When MnRhTe [F-43m] is calculated with DFT (r2SCAN), the largest atomic moment is 4.06 μB, the magnetisation is 0.83 T, the size of the spin polarisation at Fermi level is 65 % and the lead of parallel spins over the best other order is 21 meV per magnetic atom.
When Hf₃Co₂Pd₁₃Sn₂ [C2/m] is calculated with DFT-PBEsol (remark: the magnetic order is undecided), the largest atomic moment is 0.96 μB, the magnetisation is 0.06 T, the size of the spin polarisation at Fermi level is 65 % and the lead of parallel spins over the best other order is 3 meV per magnetic atom.
When CaMn2F6 [C2/c] is calculated with r2SCAN+U, the largest atomic moment is 4.23 μB, the magnetisation is 0.00 T and the lead of parallel spins over the best other order is -10 meV per magnetic atom.
We ran r2SCAN+rVV10 on Tl₂OsCOBr₂F₃ [P2₁/c] and found that its largest atomic moment is 0.43 μB, its magnetisation is 0.00 T and its lead of parallel spins over the best other order is -1 meV per magnetic atom.
When Mn3N [Amm2] is calculated with DFT (r2SCAN), the largest atomic moment is 3.86 μB, the magnetisation is 0.00 T and the size of the spin polarisation at Fermi level is 0.00 %.
When Sr₅C₂Te [Cm] is calculated with DFT (r2SCAN), the largest atomic moment is 0.20 μB, the magnetisation is 0.00 T, the size of the spin polarisation at Fermi level is 0.00 % and the lead of parallel spins over the best other order is -37 meV per magnetic atom.
When FePdPt [Cmmm] is calculated with DFT (r2SCAN), the largest atomic moment is 3.40 μB, the magnetisation is 1.10 T, the size of the spin polarisation at Fermi level is 49 % and the lead of parallel spins over the best other order is 23 meV per magnetic atom.
When LuMoGe [Amm2] is calculated with DFT (r2SCAN), the largest atomic moment is 0.80 μB, the magnetisation is 0.00 T, the size of the spin polarisation at Fermi level is 0.00 % and the lead of parallel spins over the best other order is -7 meV per magnetic atom.
When Cu₃PdO₄ [Cmmm] is calculated with r2SCAN+U+rVV10 (remark: the magnetic order is undecided), the largest atomic moment is 0.67 μB, the magnetisation is 0.00 T and the lead of parallel spins over the best other order is -23 meV per magnetic atom.
We ran DFT (r2SCAN) on FeGa₂Sn [P4̄2₁m] (remark: the magnetic order is undecided) and found that its largest atomic moment is 2.41 μB, its magnetisation is 0.19 T and its size of the spin polarisation at Fermi level is 13 %.
We ran r2SCAN+U on V₃O₄ [Fmmm] and found that its largest atomic moment is 1.78 μB, its magnetisation is 0.00 T and its lead of parallel spins over the best other order is -184 meV per magnetic atom.
We ran DFT (r2SCAN) on NbMnAuSnSi [C2/m] (remark: the magnetic order is undecided) and found that its largest atomic moment is 3.65 μB, its magnetisation is 0.30 T, its size of the spin polarisation at Fermi level is 17 % and its lead of parallel spins over the best other order is 0.0 meV per magnetic atom.